Calculated properties

wurtzite zinc monoxide, In_Zn–Ag_Zn center, charge +1, spin 1/2, about C1 symmetry, nucleus: Zn with 4 O at 1.96 to 1.99 Å, 3.06 Å from the atom with the most spin / r2SCAN on HSE06 geometries / CQ(⁶⁷Zn) 6.93 MHz / local spin population from Voronoi analysis 0.007 electrons
the reaction CH3CH2OH* → CH3CH2O* + H* on Mo(110) precovered with 2.3 acac per nm², 1.75 nm² cell, acac: acetylacetonate / rev-vdW-DF2 (remark: this method missed its lab check on clean surfaces' barriers; the layer has a lower arrangement that the search missed; the barrier may be too high, as the path starts above the reactants' lowest state; any barrier to entering the layer is left out) / ETS − E(gas-phase reactant) -0.30 eV
a shorted capacitor of polar (Pca21) Hf0.5Zr0.5O2 (001) between W(110) electrodes, 8 cation planes thick, ordered alloy, bcc W strained to fit the film, abrupt single-domain model, polarization counted from cubic fluorite, with Ru in place of the metal of the electrode's first plane at its top interface, polarized toward the top interface / PBEsol on r2SCAN+rVV10 geometries (remark: the same calculation in HSE06 missed its lab check; an electrode reconstructed) / electron barrier height for polarization directed away from the interface 1.36 eV / n-type Schottky barrier with polarisation pointing towards the interface 2.18 eV / hole barrier Φh at the interface with negative bound polarization charge 2.71 eV / φBp at the interface where P points from the film into the electrode 1.88 eV
Ta4N3 (I4/mmm), Sc on Ta's site, vacancy-ordered rock-salt structure, the lowest of the inequivalent sites / PBEsol on r2SCAN geometries (remark: not checked against measurements) / heat of solution of scandium (references: bulk Sc and bulk Ta) -1.81 eV
aluminum solute at the Σ3[1-10](112) symmetrical tilt grain boundary in body-centered cubic tungsten, most open W substitutional site, solute coverage 1/0.74 nm⁻² / DFT (r2SCAN) (remark: this method missed its lab check) / dopant or impurity segregation energy, bulk W substitutional site as zero (negative if trapped) 0.08 eV
gallium monoarsenide (F-43m), periodically ordered alloy containing 1 Al_Ga per 4 Ga lattice sites, modeled as electrically neutral Ga3AlAs4 in a P-43m cell / DFT (r2SCAN) (remark: good to about 1 Å³) / volume difference from the pure host crystal per aluminum atom 0.2 Å^3
bare monoclinic ZrO2(-111), Br atom (bonded to H, and to Zr of the surface) of intact adsorbed HBr, coverage 0.75 per nm² / PBEsol ΔSCF on r2SCAN+rVV10 geometries (remark: its lab check passed, but had no case like this; at best metastable, as a reacted form is lower) / Br 3d5/2 binding energy (referenced to the vacuum level of the adsorbate-free surface, calibrated to one measured line) 76.67 eV
α-cristobalite SiO2(101) slab with 4.9 single Si–OH groups per square nanometer of surface, reaction O-Ti(OEt)3* + H → O-Ti(OEt)2* + EtOH (ligand's removal by a hydrogen atom; following O-H* + Ti(OEt)4 → O-Ti(OEt)3* + EtOH; the grafted Ti is bonded to one O of the surface), in-plane supercell area of 1.63 nm² / transition-state theory on r2SCAN+rVV10 (remark: not checked against measurements) / common logarithm of the reaction rate in s⁻¹ per open site under 1 Torr of reactant gas at 100 °C 2.4 / common logarithm of the reaction rate in s⁻¹ per open site under 1 Torr of reactant gas at 200 °C 2.9 / common logarithm of the reaction rate in s⁻¹ per open site under 1 Torr of reactant gas at 300 °C 3.2 / common logarithm of the reaction rate in s⁻¹ per open site under 1 Torr of reactant gas at 400 °C 3.4